Calculated properties

NaLi3C2O6 (C2/m, monoclinic); HSE06@PBE; computed energy band gap 5.76 eV
GeSi3 (P-4m2), -1.5% biaxial strain in the (001) plane; GW (G0W0@PBE); computed energy band gap 0.69 eV
purple plague (AuAl2) (Fm-3m, cubic), +1.6% uniaxial strain along [001]; r²SCAN+D3(BJ); computed energy band gap 0.00 eV [experiment: unstrained AuAl2 (Fm-3m): band gap = 0 eV (a metal, no gap)]
InBC (P-6m2, hexagonal); LDA; computed energy band gap 0.00 eV
BiPO4 (Cmcm, orthorhombic); PBE0@PBE; computed energy band gap 5.93 eV [experiment: BiPO4 (phase not stated): optical gap = 4.2 eV (Tauc-type extrapolation, hydrothermal powder, UV-Vis diffuse reflectance)]
ScBiAl2O6 (R3, rhombohedral); PBEsol0; computed energy band gap 4.80 eV
ordered Ge0.75Si0.25 (R3m, rhombohedral), -3% biaxial strain in the (10-10) plane, other dimensions held; GFN1-xTB (tight binding); computed energy band gap 0.00 eV
Pb5C4Ge (P3m1, trigonal); LDA; computed energy band gap 0.00 eV
Hf2TiS3Se3, isolated sheet, on the lattice of Hf2ZrS3Se3; SCAN; computed energy band gap 0.67 eV
Sr3FeN3 (P63/m); PBEsol; computed energy band gap 0.00 eV
Mg2SnSe6S, isolated sheet; PBE+D3(BJ); computed energy band gap 1.66 eV
ordered Hf0.5Zr0.5O2 (P-4m2, tetragonal), +2.4% biaxial strain in the (001) plane, other dimensions held; HSE06; computed energy band gap 5.49 eV
InAlAsBi (Pm, monoclinic); r2SCAN; computed energy band gap 0.00 eV
InSe (P63/mmc, hexagonal), on the lattice of InTe; MS2; computed energy band gap 0.00 eV [experiment: unstrained InSe (γ, R3m): band gap = 1.26 eV (single crystal, 300 K, direct)]
CsCl-type SiCo (Pm-3m); PBEsol; computed energy band gap 0.00 eV
CsAsO2 (P63/mmc, hexagonal); PBE; computed energy band gap 0.00 eV